We ran DFT-r2SCAN on MgB2C2 (Pnnm) (under +5.4% shear between [010] and [001]) and found that its average nearest-neighbor distance is 1.710 Å, its distance from carbon to the closest atom in its first coordination shell is 1.570 Å and its distance from carbon to the furthest atom in its first coordination sphere is 1.595 Å.
When Ca2LaTaO6 (R-3) (on the lattice of Sr2LaTaO6) is calculated with DFT-r2SCAN, the average nearest-neighbor distance is 2.141 Å and the average of the 6 shortest interatomic distances from the Ca site is 2.456 Å.
When Ag2HgGeSe2Te2 (Fmm2) (with the lattice vectors of Ag2HgSnSe2Te2) is calculated with DFT-r2SCAN, the average nearest-neighbor distance is 2.596 Å and the average of the 4 shortest interatomic distances from the Ge site is 2.533 Å.
When ordered Mg0.25Hg0.75S (P3m1) (under +4.5% shear between [1-100] and [0001]) is calculated with DFT-HSE06, the average nearest-neighbor distance is 2.522 Å, the distance from magnesium to the closest atom in its first coordination shell is 2.464 Å and the distance from magnesium to the furthest atom in its first coordination sphere is 2.497 Å.
We ran DFT-r2SCAN on In2GaNSb2 (P3m1) ((11-20) in-plane biaxial strain of +3%, no out-of-plane cell relaxation) and found that its average nearest-neighbor distance is 2.451 Å, its distance from antimony to the closest atom in its first coordination shell is 2.626 Å and its distance from antimony to the furthest atom in its first coordination sphere is 2.975 Å.
We ran DFT-r2SCAN on Ni6Te3Se (R3) (on the lattice of Pd6Te3Se) and found that its average nearest-neighbor distance is 2.504 Å and its average of the 8 shortest interatomic distances from the Ni site is 2.734 Å.
We ran DFT-r2SCAN on TiZnBi (I4/mmm) (under +3.6% shear between [110] and [001]) and found that its average nearest-neighbor distance is 2.830 Å, its distance from titanium to the closest atom in its first coordination shell is 2.765 Å and its distance from titanium to the furthest atom in its first coordination sphere is 3.019 Å.
When Sr3ZnMg3Si2 (P-62m) (on the lattice of Sr3ZnAl3Si2) is calculated with DFT-r2SCAN, the average nearest-neighbor distance is 2.891 Å and the average of the 12 shortest interatomic distances from the Mg site is 3.194 Å.